low-density non-crystalline InGaZnO4 (mass density 5.53 g/cm³), O atom (bonded to 2 In and 1 Ga; 2.13 Å from the defect) at interstitial H (charge +1; as a hydroxyl; nearest metals In at 2.6 Å, In at 2.6 Å, In at 2.7 Å, Ga at 2.8 Å and Ga at 2.8 Å)
functional: r²SCAN
remark: such values missed their lab check; a learned potential made the glass; includes a lasting rearrangement of the glass
¹⁷O C_Q: 5.48 MHz
ηQ: 0.09